reduced-density amorphous InGaZnO4 (ρ = 5.24 g cm⁻³), Ga atom (bonded to 4 O; 3.56 Å from the defect) at an O vacancy (charge +2; the missing O was bonded to 1 In and 3 Zn; nearest metals In at 2.2 Å, Zn at 2.3 Å, Zn at 2.4 Å, Zn at 2.5 Å and Ga at 3.6 Å) by HSE06 on r2SCAN geometries (remark: such values missed their lab check; a learned potential made the glass; includes a lasting rearrangement of the glass) → ⁷¹Ga quadrupole coupling C_Q (eQV_zz/h) 17.6 MHz
glassy Ga2O3, Ga atom (bonded to 4 O at 1.81 to 1.86 Å), pristine structure from quench run 3 by HSE06 on r2SCAN geometries (remark: such values missed their lab check; a learned potential made the glass; the sign means little, as η is near 1) → ⁷¹Ga quadrupole coupling C_Q (eQV_zz/h) 17.9 MHz
a-In-Ga-O (cation ratio In:Ga = 2:1), Ga atom (bonded to 5 O; to 4 O without the defect; 2.61 Å from the defect) at interstitial H (charge +1; as a hydroxyl; nearest metals Ga at 2.5 Å, Ga at 2.6 Å, In at 2.7 Å, In at 2.8 Å and In at 2.9 Å) by LAK on r2SCAN geometries (remark: such values missed their lab check; a learned potential made the glass) → ⁷¹Ga quadrupole coupling C_Q (eQV_zz/h) 17.9 MHz
amorphous In-Ga-Zn oxide (In:Ga:Zn = 2:1:1), Ga atom (bonded to 5 O at 1.83 to 2.25 Å), defect-free, quenched sample 6 by LAK on r2SCAN geometries (remark: such values missed their lab check; a learned potential made the glass) → ⁷¹Ga quadrupole coupling C_Q (eQV_zz/h) 21.8 MHz
amorphous indium gallium zinc oxide with an atomic ratio of In:Ga:Zn = 2:1:3, Ga atom (neighbours O at 1.86, 1.90, 1.92, 2.03 and 2.05 Å; nearest metal Zn at 2.70 Å; 3.94 Å from the defect) at interstitial H (charge +1; as a hydroxyl; nearest metals Zn at 2.5 Å, In at 2.7 Å, In at 2.7 Å, In at 2.7 Å and Zn at 2.9 Å) by HSE06 on r2SCAN geometries (remark: such values missed their lab check; a learned potential made the glass; includes a lasting rearrangement of the glass) → ⁷¹Ga quadrupole coupling C_Q (eQV_zz/h) -27.3 MHz, asymmetry η_Q of the quadrupole coupling tensor 0.45
amorphous In-Ga-Zn oxide (In:Ga:Zn = 1:4:1), Ga atom (bonded to 4 O; 2.92 Å from the defect) at interstitial H (charge -1; as H on metal; nearest metals Ga at 1.5 Å, Zn at 1.7 Å, Ga at 2.9 Å, Ga at 3.3 Å and Ga at 3.4 Å) by DFT-r2SCAN (remark: such values missed their lab check; a learned potential made the glass; usually not the lowest form at this charge) → ⁷¹Ga quadrupole coupling C_Q (eQV_zz/h) -7.8 MHz, asymmetry η_Q of the quadrupole coupling tensor 0.53
amorphous indium gallium zinc oxide with an atomic ratio of In:Ga:Zn = 1:3:2, Ga atom (bonded to 4 O at 1.80 to 1.89 Å) (the 4th highest in coupling of 4 such), pristine structure from quench run 4 by DFT-r2SCAN (remark: such values missed their lab check; a learned potential made the glass) → ⁷¹Ga quadrupole coupling C_Q (eQV_zz/h) -20.1 MHz, asymmetry η_Q of the quadrupole coupling tensor 0.77
amorphous indium gallium zinc oxide with an atomic ratio of In:Ga:Zn = 1:1:4, Ga atom (bonded to 4 O; 2.73 Å from the defect) at interstitial H (charge +1; as a hydroxyl; nearest metals Zn at 2.3 Å, Ga at 2.4 Å, Ga at 2.7 Å, Zn at 2.8 Å and Zn at 3.2 Å) by LAK on r2SCAN geometries (remark: such values missed their lab check; a learned potential made the glass; includes a lasting rearrangement of the glass) → ⁷¹Ga quadrupole coupling C_Q (eQV_zz/h) 32.7 MHz
amorphous indium gallium zinc oxide with an atomic ratio of In:Ga:Zn = 10:1:1, Ga atom (bonded to 4 O; 3.80 Å from the defect) at an O vacancy (charge 0; the missing O was bonded to 3 In; nearest metals In at 1.4 Å, In at 2.1 Å, In at 2.2 Å, In at 3.2 Å and In at 3.6 Å) by HSE06 on r2SCAN geometries (remark: such values missed their lab check; a learned potential made the glass) → ⁷¹Ga quadrupole coupling C_Q (eQV_zz/h) 14.0 MHz
a-Ga-Zn-O (cation ratio Ga:Zn = 1:1), Ga atom (bonded to 4 O at 1.82 to 1.88 Å), pristine structure from quench run 2 by r2SCAN with semicore states (remark: such values missed their lab check; a learned potential made the glass) → ⁷¹Ga quadrupole coupling C_Q (eQV_zz/h) 15.3 MHz
amorphous In-Ga-Zn oxide (In:Ga:Zn = 5:1:3), Ga atom (bonded to 4 O; 2.98 Å from the defect) at interstitial H (charge +1; as a hydroxyl; nearest metals Zn at 2.4 Å, In at 2.7 Å, Ga at 2.8 Å, In at 2.8 Å and Zn at 3.0 Å) by HSE06 on r2SCAN geometries (remark: such values missed their lab check; a learned potential made the glass) → ⁷¹Ga quadrupole coupling C_Q (eQV_zz/h) -13.7 MHz
amorphous In-Ga-Zn oxide (In:Ga:Zn = 2:3:1), Ga atom (bonded to 5 O at 1.89 to 2.03 Å), defect-free, quenched sample 2 by r2SCAN with semicore states (remark: such values missed their lab check; a learned potential made the glass; the sign means little, as η is near 1) → ⁷¹Ga quadrupole coupling C_Q (eQV_zz/h) 14.9 MHz
a-In-Ga-O (cation ratio In:Ga = 1:2), Ga atom (bonded to 5 O at 1.88 to 2.11 Å), pristine structure from quench run 2 by HSE06 on r2SCAN geometries (remark: such values missed their lab check; a learned potential made the glass) → ⁷¹Ga quadrupole coupling C_Q (eQV_zz/h) 21.2 MHz
a-Ga-Zn-O (cation ratio Ga:Zn = 1:2), Ga atom (bonded to 4 O; 3.89 Å from the defect) at an O vacancy holding two H (charge +2; as one H on metal and a hydroxyl; the missing O was bonded to 1 Ga and 3 Zn; nearest metals Ga at 1.9 Å, Zn at 1.9 Å, Zn at 2.1 Å, Zn at 2.8 Å and Zn at 3.3 Å) by LAK on r2SCAN geometries (remark: such values missed their lab check; a learned potential made the glass; the sign means little, as η is near 1) → ⁷¹Ga quadrupole coupling C_Q (eQV_zz/h) 16.3 MHz
a-In-Ga-O (cation ratio In:Ga = 1:1), Ga atom (neighbours O at 1.83, 1.85 and 1.89 Å; H at 1.64 Å; nearest metal In at 3.16 Å; 1.64 Å from the defect) at an O vacancy holding two H (charge 0; as two H on metals; the missing O was bonded to 1 In and 2 Ga; nearest metals Ga at 1.9 Å, Ga at 2.0 Å, In at 2.2 Å, In at 3.5 Å and Ga at 3.7 Å) by LAK on r2SCAN geometries (remark: such values missed their lab check; a learned potential made the glass) → ⁷¹Ga quadrupole coupling C_Q (eQV_zz/h) -16.2 MHz, asymmetry η_Q of the quadrupole coupling tensor 0.20